First-principles data

formula & case & theory & effective coordination number around P & mean P bond length [Å] & effective coordination number around O & mean O bond length [Å] \\
\hline
polar orthorhombic (Pca21) Hf0.5Zr0.5O2 with Ga on 6.25% of the cation sites and P on 6.25% of the cation sites & stress-free, one quasi-random Hf14Zr14Ga2P2O64 cell & r²SCAN+rVV10 & 4.0 & 1.561 & 2.9 & 2.038 \\